* CdPb3S2Te2 [Pm, No. 6]: HSE formation energy from the elements -0.48 eV per atom
* AlCu4Ga3O8 [P-3m1, No. 164]: optPBE-vdW formation energy from the elements -1.69 eV per atom
* TiCu3Ag5 [Imm2]: PET-OMat-S (machine-learned potential) formation energy from the elements 0.12 eV per atom
* Cu4Pd5 [I4/mmm, No. 139]: HSE (remark: doubtful: it includes the strain energy of another functional's geometry) formation energy from the elements -0.16 eV per atom
* Cu2HfSe2Te [C2/m]: r²SCAN formation energy from the elements -0.76 eV per atom
* Br4I2PbTh [Cc, No. 9]: MS1 (remark: doubtful: it includes the strain energy of another functional's geometry) formation energy from the elements -1.37 eV per atom
* BiSb2ScSe6 [Cm, No. 8], sheet, 1-layer slab: MACE-MPA-0+D3(BJ) (machine-learned potential) formation energy from the elements -0.61 eV per atom
* LaSe2 [Immm, No. 71]: r2SCAN+D4 (remark: doubtful: it includes the strain energy of another functional's geometry) formation energy from the elements -1.99 eV per atom
* beta-Cr2N [P-31m]: HSE (remark: doubtful: it includes the strain energy of another functional's geometry) formation energy from the elements 0.42 eV per atom [expt.: formation enthalpy = -30.5 kcal/mol (298 K)]
* Mo4Ta3 [R-3m, No. 166]: GGA-PBEsol formation energy from the elements -0.19 eV per atom
* HfTi3Cr2Ir2 [I4mm]: MACE-MPA-0 (machine-learned potential) formation energy from the elements -0.49 eV per atom
* Pb3S2Se4Sn3 [P-3m1, No. 164]: HSE (remark: doubtful: it includes the strain energy of another functional's geometry) formation energy from the elements -0.49 eV per atom